aluminium antimonide (AlSb) (space group F4̄3m), Al recoil, bonded to 4 Sb, 144-atom cell at 0 K, kicked about 3° off [100], 53° from pointing at a bonded neighbour, on a line that passes 2.0 Å from the Sb atom 4.7 Å ahead; r2SCAN molecular dynamics; peak kinetic energy of any non-PKA atom (6.91 eV recoil) 0.7 eV; peak kinetic energy of any non-PKA atom (8.29 eV recoil) 0.6 eV; peak kinetic energy of any non-PKA atom (9.95 eV recoil) 0.8 eV; peak kinetic energy of any non-PKA atom (11.9 eV recoil) 1.1 eV; peak kinetic energy of any non-PKA atom (13.1 eV recoil) 2.1 eV; peak kinetic energy of any non-PKA atom (14.3 eV recoil) 2.8 eV
aluminium nitride (AlN) (space group P6₃mc), Al recoil, wurtzite structure, bonded to 4 N, 192-atom cell at 0 K, kicked about 3° off [10-10], 59° from pointing at a bonded neighbour, on a line that passes 0.5 Å from the N atom 3.6 Å ahead; r2SCAN molecular dynamics; peak kinetic energy of any non-PKA atom (35.7 eV recoil) 5.4 eV; peak kinetic energy of any non-PKA atom (42.8 eV recoil) 8.2 eV; peak kinetic energy of any non-PKA atom (51.4 eV recoil) 11.8 eV; peak kinetic energy of any non-PKA atom (61.6 eV recoil) 16.4 eV; peak kinetic energy of any non-PKA atom (74 eV recoil) 22.3 eV; peak kinetic energy of any non-PKA atom (88.7 eV recoil) 29.1 eV
Sb2Te3, recoiling Te atom, tetradymite structure, bonded to 3 Sb, 140-atom cell at 0 K, at r2SCAN+rVV10's lattice, kicked along [-1 0.34 0.66 -0.45], 100° from pointing at a bonded neighbour, on a line that passes 1.7 Å from the Te atom 3.5 Å ahead; r2SCAN molecular dynamics; peak kinetic energy of any non-PKA atom (6.91 eV recoil) 1.5 eV; peak kinetic energy of any non-PKA atom (8.29 eV recoil) 2.1 eV; peak kinetic energy of any non-PKA atom (9.95 eV recoil) 2.7 eV; peak kinetic energy of any non-PKA atom (11.9 eV recoil) 3.5 eV; peak kinetic energy of any non-PKA atom (14.3 eV recoil) 4.2 eV; peak kinetic energy of any non-PKA atom (15.7 eV recoil) 4.6 eV